Computed values

| formula | symmetry | theory | remark | energy of mixing from LiCd2ScTe4 and LiMg2ScTe4 in the I-42m structure [meV/atom] |
|---|---|---|---|---|
| LiMgCdScTe4 | C2 | r²SCANh | doubtful: it includes the strain energy of another functional's geometry | 0.218 |